Simulation summary

| Formula | System | Theory | Remark | O 1s binding energy (referenced to the vacuum level of the adsorbate-free surface, calibrated to one measured line) [eV] | ΔE_B(O 1s) relative to the substrate line [eV] |
|---|---|---|---|---|---|
| OH-terminated amorphous SiO2 (4.1 OH nm⁻²) | O atom (in a molecule with no bond to the surface; bonded to C and Si; accepting an H bond from O) of intact adsorbed SiMe3(OEt), at a coverage of 0.69/nm² | HSE06 ΔSCF on r2SCAN+rVV10 geometries | its lab check passed, but had no case like this; one small patch, and a learned potential made the glass; the surface is metastable, as it has a lower form | 537.53 | -0.64 |
| hydroxylated monoclinic HfO2(-111) surface (2.3 terminal OH/nm², 2.3 bridging OH/nm²) | O atom (in C2H7HfO3; bonded to H and Hf) of the adsorbed product of the step O-Hf(OMe)3* + H2O → O-Hf(OH)(OMe)2* + MeOH (earlier: Hf(OMe)4 monomer binds at O-H and loses OMe as MeOH), at a coverage of 0.76/nm² | PBEsol ΔSCF on r2SCAN+rVV10 geometries | its lab check passed, but had no case like this; the product may have lower forms | 537.05 | 1.71 |